According to r2SCAN+rVV10, a C<sub>7</sub>H<sub>9</sub>BrCuN(100) slab (#15) (terminated by 2 H, with 2 H and 2 C beneath) has an offset of occupied surface levels above the VB edge of 0.12 eV and a half the trace of the surface stress tensor (tensile positive) of 0.1 N/m.